Calculated properties

| Formula | Space group | System | Functional | Remark | Result |
|---|---|---|---|---|---|
| monoclinic ordered W0.5Mo0.5Si2 | C2/m | (100) slab, 11.7-Å-thick slab | optB88-vdW | doubtful: it includes the strain energy of another functional's geometry | surface energy 2.4 J/m2 |
| trigonal lithium indium telluride | P3m1 | - | PET-OMat-S (machine-learned potential) | - | volume 34 Å³/atom |
| orthorhombic HfWO4 | Pmn21 | (100) slab, 4.6-Å-thick slab | DFT-r2SCAN | - | electron affinity 2.5 eV |
| orthorhombic PdPtGeSi | Pmc21 | (010) slab, 6.1-Å-thick slab | DFT-PBEsol | - | work function 4.4 eV |
| rhombohedral HfSrCO | R3m | nitrogen-on-oxygen substitution (N_O), on 1 of 7 sublattice sites | MACE-MPA-0 (machine-learned potential) | - | substitution energy 3.1 eV |
| trigonal PdPt2 | P-3m1 | neutral palladium antisite on the platinum site (Pd_Pt), simulation box of 27 atoms | DFT-PBE | - | mean outward shift of the defect site's first shell of neighbours -0.002 Å; largest shift of a host atom 0.007 Å |
| hexagonal AlCdTi4C2 | P-6m2 | - | DFT-PBEsol | without LO-TO splitting | top optical phonon 662 cm-1 |
| hexagonal titanium aluminide | P-6m2 | - | DFT-PBE | - | density of states within about 0.2 eV of the Fermi level 1.224 states/eV per atom; mean Fermi velocity 2.964 10⁵ m/s |
| trigonal Ta2ZrC3 | P-3m1 | - | r2SCAN+SOC | - | density of states within about 0.2 eV of the Fermi level 0.274 states/eV per atom |
| cubic Ga6InAlSb8 | F-43m | - | PET-OMat-S (machine-learned potential) | - | longitudinal speed of sound in a polycrystal 3.845 km/s; transverse speed of sound in a polycrystal 2.264 km/s; elastic Debye temperature 238.1 K |
| trigonal ZnMg2Cd3S4Se2 | P3m1 | - | DFT-PBE | - | volume 25 Å³/atom |
| hexagonal MoNb2TiN4 | P-6m2 | - | DFT-PBE | - | density of states within about 0.4 eV of the Fermi level 0.460 states/eV per atom; spin polarisation near the Fermi level -3.16 %; largest spin moment on one atom 0.125 μB |